Calculated properties

* uncovered monoclinic ZrO<sub>2</sub> (-111), ligand transfer O* + NbCl5 → O-NbCl4* + Cl*, which hands Cl to a top Zr atom (originally bonded to 6 O), 1.33 nm² cell: r2SCAN+rVV10 length of the Cl–Zr bond formed in the reaction, in the product geometry 2.42 Å, length of the Nb–O bond formed in the reaction, in the product geometry 1.82 Å
* bare Rh(111), surface Rh atom (bonded to 9 Rh, and to 2 O of the adsorbate; 0.1 Å above the adsorbate-free surface's top heavy atom; one of 2 alike) beside intact adsorbed RuO4, coverage 1.01 per nm²: r2SCAN+rVV10 (remark: partly dissociated, with a bond stretched by over 18%; at best metastable, as a reacted form is lower) min. Rh-Rh bond distance 2.63 Å, upper end of the Rh–Rh bond-length range 2.91 Å, minimum substrate–adsorbate bond length d(Rh–O) 2.04 Å, longest surface–adsorbate Rh–O bond 2.06 Å
* gaseous (di-sec-butylamino)silane (SiH3(NsBu2)), C atom (bonded to 3 H and C; C-C 1.53 Å; one of 2 alike), isolated molecule: RPBE ΔSCF on r2SCAN+rVV10 geometries C 1s core-electron binding energy (CEBE) relative to vacuum after calibration to a single measured line 290.06 eV, shift in C 1s core ionisation energy relative to carbon attached to 4 H in CH<sub>4</sub> gas -0.78 eV
* InGaZnO<sub>4</sub> (amorphous), In atom (neighbours O at 2.12, 2.13, 2.15, 2.19, 2.29 and 2.37 Å; nearest metal Ga at 3.08 Å; 3.29 Å from the defect) at interstitial H (charge 0; as H on metal; nearest metals Zn at 1.7 Å, Zn at 2.0 Å, Ga at 2.7 Å, Zn at 2.9 Å and In at 3.2 Å): r²SCAN (remark: a learned potential made the glass; this form is never the stable one in HSE06) site-projected s spin magnetisation (PAW sphere) -0.001 electrons, p contribution to the atom's net spin in its projector augmented-wave (PAW) sphere -0.001 electrons, d contribution to the atomic spin moment inside the PAW sphere 0.000 electrons
* cobalt aluminide (Pm-3m), freestanding 1.2-nm-thick (110)-oriented thin film, 6 atomic layers, with 8.9 O atoms/nm² adsorbed in an ordered layer on the top face: r2SCAN on rescaled PBEsol geometries density of states at the Fermi energy per conductor atom 0.476 states/(eV atom)
* clean AlN(0001) with N adatoms, reaction 2 N (adatoms) → N2(g) (desorption of a group V dimer) at two adatoms in neighbouring hollows (bare N and bare N), not counting the cost of moving one adatom there from the 2×2 pattern, 1.00 nm² cell: r2SCAN+rVV10 (remark: not checked against measurements; the products lie above the transition state; the saddle covers only part of the step) overall reaction barrier, maximum energy rise from any state to a subsequent state, including product desorption 3.43 eV
* the aqueous cleavage of the B-O bond of B(OH)2-OPO(OH)2 (a cluster model of borophosphosilicate glass) by OH⁻, 3 further explicit waters, etchant at 1 mol/L, associative path: PBE0-D3(BJ)/SMD//B3LYP-D4 (remark: this method missed its lab check) Gibbs energy of activation at 25 °C taken as the largest increase from the reactants or any preceding minimum 33.2 kJ mol⁻¹, log10 of the pseudo-first-order Eyring rate constant per bond in s⁻¹ at 25 °C and 1 mol/L etchant 7.0
* surface reaction Sc(C<sub>2</sub>H<sub>5</sub>)I<sub>2</sub>* + H* ⟶ ScI<sub>2</sub>* + C<sub>2</sub>H<sub>6</sub>* on the Al/Sc-terminated Al<sub>3</sub>Sc(111) slab: RPBE//rev-vdW-DF2 (remark: this method puts whole depositions too far uphill) ΔE<sub>r</sub> (each adsorbed species calculated separately) -0.30 eV
* Si(111) with a full layer of H, one on each top Si atom, etch step (*Si)3SiH + H2(g) → (*Si)2SiH2 + *SiH (H2 breaking the Si-Si back bond), 1.15 nm² cell: rev-vdW-DF2//r2SCAN+rVV10 (remark: r2SCAN+rVV10 missed its lab check on barriers) activation energy from the adsorbed state 2.73 eV, transition state energy with respect to the separated reactants 2.70 eV, reverse barrier 1.84 eV
* ThSi2-type barium digermanide (I4<sub>1</sub>/amd), r2SCAN structure: GGA-PBEsol Fermi velocity averaged over the Fermi surface 4.76 ×10⁵ m/s
* SiF adsorbed on Ni/Si-terminated NiSi(111): rev-vdW-DF2 net Bader charge of the adsorbate -0.03 e, ΔΦ upon adsorption (1 adsorbate per 1.16 nm²) 0.23 eV, highest harmonic vibrational frequency of the adsorbate 799 cm⁻¹
* polar orthorhombic (Pca21) ZrO2 with In on 6.25% of the cation sites and compensating vacancies on 1.56% of the O sites, stress-free, one quasi-random Zr30In2O63 cell, single domain, axis 1 the long one and 3 along the polarization as counted from fluorite: HSE (remark: not checked against measurements) elastic constant C<sub>44</sub> 83 GPa, elastic constant C<sub>55</sub> 73 GPa, elastic constant C<sub>66</sub> 107 GPa
* tetragonal (P42/nmc) ZrO2 with Mg on 3.12% of the cation sites and compensating vacancies on 1.56% of the O sites, clamped to the polar phase's (111) plane at -2% biaxial strain, in its own lowest orientation, one quasi-random Zr31MgO63 cell: GGA-PBEsol (remark: the same calculation in r2SCAN+rVV10 missed its lab check) energy relative to the polar orthorhombic Pca2_1 film -3.6 meV per formula unit
* peroxide center from intrinsic hole trapping (q = +2) in amorphous indium-gallium-zinc oxide with a metal atom ratio of 2:1:2, on atoms within a few Å of an O site at the top of the valence band, originally bonded to Zn at 1.97 Å, Zn at 2.01 Å, In at 2.12 Å, In at 2.15 Å, Fermi level at the conduction band minimum, against the perfect film: HISS (remark: a learned potential made the glass; not checked against measurements, and a related check on crystals missed; one site in one model) formation energy of the defect in the +2 charge state 4.49 eV
* c-indium oxide, vanadium substituting for In, on the In site with 6 O neighbours at a mean 2.19 Å, net spin 0 μB at charge +2 and 1 μB at charge +1: HSE06 + one-dimensional multiphonon theory (remark: the host also self-traps holes; the repulsion is overstated; such values missed their lab check badly, and real capture can be far faster) direct multiphonon-emission cross section for valence-band hole capture at 300 K, q = +1 1.6e-22 cm², direct multiphonon-emission cross section for valence-band hole capture at 150 K, q = +1 1.8e-24 cm², direct multiphonon-emission cross section for valence-band hole capture at 450 K, q = +1 1.6e-21 cm², direct multiphonon rate coefficient for hole capture at T = 300 K into the defect with initial charge q = +1 8.1e-16 cm³/s, E<sub>a</sub> of the hole-capture cross-section σ<sub>p</sub>(T) around 300 K (initial charge state q = +1) 0.16 eV
* Si2=N• dangling bond near the Si<sub>3</sub>N<sub>4</sub>/polar GaN interfaces, 2.4 Å into the amorphous Si3N4 from interface 2, the N face, (000-1), of GaN against Si3N4, total charge 0, reaction: N-H + H′2 → N-H′ + HH′: HSE (remark: one path at one site in one model; an end point may not be fully relaxed; the path dips below its start; not checked against measurements) initial state (IS) energy with the noninteracting neutral passivated defect and H<sub>2</sub> gas molecule as the reference 0.43 eV
* monoclinic HfO2(001) on amorphous SiO2, added Hf atom (bonded to 6 O at 1.92 to 2.23 Å; 1.1 Å into the amorphous SiO2 from the interface) at interstitial Hf (charge -2; 1.1 Å into the amorphous SiO2 from the interface) in a stack: HSE06 ΔSCF (remark: atoms' shifts narrowly missed their lab check; one small model of the interface; includes a wider rearrangement of the stack; atoms move off their sites; the frozen core made Hf's shifts 21% too large in test molecules; includes this model's interface dipole) ΔBE of Hf 4f (reference: mean line inside monoclinic HfO<sub>2</sub>, defect absent) -1.46 eV
* CrO<sub>2</sub>F<sub>2</sub>(s) → CrO<sub>2</sub>F<sub>2</sub>(g), layered structure, space group P21/c, 4 formula units per primitive cell: rev-vdW-DF2 (remark: this method missed its lab check on differences between like compounds; the volume may be wrong, to judge by measurements; the crystal's bond lengths may be wrong, to judge by measurements; this functional's sublimation energies depend on the pseudopotentials) ΔE<sub>sub</sub> (static, no vibrations) 24.1 kJ mol⁻¹, molar enthalpy of sublimation at T = 298 K 19.2 kJ mol⁻¹
* charge-compensated La/Al co-doped polar orthorhombic ZrO<sub>2</sub> (Pca2_1) with La on 3.12% and Al on 3.12% of cation sites and vacancies on 1.56% of O sites, stress-free, one quasi-random Zr30LaAlO63 cell, single domain, axis 1 the long one and 3 along the polarization as counted from fluorite: HSE (remark: not checked against measurements) piezoelectric coefficient d<sub>33</sub> -1.9 pm/V, piezoelectric coefficient d<sub>31</sub> -3.5 pm/V, piezoelectric coefficient d<sub>32</sub> -3.5 pm/V, piezoelectric coefficient d<sub>15</sub> -3.7 pm/V, piezoelectric coefficient d<sub>24</sub> 6.2 pm/V, effective piezoelectric coefficient d33,f of a clamped film along c -3.98 pm/V
* gas-phase protolysis Ru(CH3)Cp(CO)2 + HI → RuCpI(CO)2 + CH4: transition-state theory with Eckart tunneling on ωB97M-V//ωB97X-D3(BJ) (remark: this method missed its lab check on rates) common logarithm of the high-pressure limiting rate coefficient in cm³ molecule⁻¹ s⁻¹ at 100 °C -22.7, common logarithm of the high-pressure limiting rate coefficient in cm³ molecule⁻¹ s⁻¹ at 200 °C -20.8, common logarithm of the high-pressure limiting rate coefficient in cm³ molecule⁻¹ s⁻¹ at 300 °C -19.5, common logarithm of the high-pressure limiting rate coefficient in cm³ molecule⁻¹ s⁻¹ at 400 °C -18.6
* free-standing (101) slab of polar orthorhombic (Pca21) HfO<sub>2</sub> with 8 cation layers, polar axis c, with 1 × (O replaced by N on the positive face and O replaced by F on the negative face) per 36 Å² cell: one-shot HSE06 on r2SCAN+rVV10 orbitals and geometries (remark: not checked against measurements; the k-mesh can miss a band edge) ionization potential (IP) on the positive-polarization side 7.11 eV, ionization energy of the negative polar surface 7.84 eV, depth of the conduction band minimum below the vacuum level of the positive polar face 2.05 eV, electron affinity of the negative polar surface 2.78 eV, theoretical E<sub>g</sub> (counting any surface states) 5.1 eV
* the gas-phase ion-pair formation e⁻ + Ru(PH3) → Ru⁻ + PH3⁺ + e⁻: ωB97M-V//ωB97X-D3(BJ) (remark: not checked against measurements; a species has a lower, rearranged form; an atom's spin-orbit lowering may be too small) 0 K thermochemical limit for the reaction 10.16 eV
* zirconium (P6<sub>3</sub>/mmc), Si hopping between interstitial positions: RPBE on r2SCAN geometries (remark: not checked against measurements) E<sub>sol</sub> of Si at the highest saddle point (μ_Si = E<sub>bulk</sub>) 0.86 eV
* In-Ga-Zn oxide (amorphous, 2:1:1 metal atomic ratio), O atom (bonded to 1 In and 2 Ga; 3.60 Å from the defect) at an O vacancy holding one H (charge -1; as H on metal; the missing O was bonded to 3 In and 1 Zn; nearest metals Ga at 1.6 Å, In at 1.7 Å, In at 2.4 Å, Zn at 3.0 Å and In at 3.6 Å): r²SCAN (remark: such values missed their lab check; a learned potential made the glass; metals trap two of the electrons, and in HSE06 such forms are almost never as stable as charge +1) oxygen-17 quadrupolar coupling C_Q 5.97 MHz, quadrupolar asymmetry parameter η<sub>Q</sub> 0.24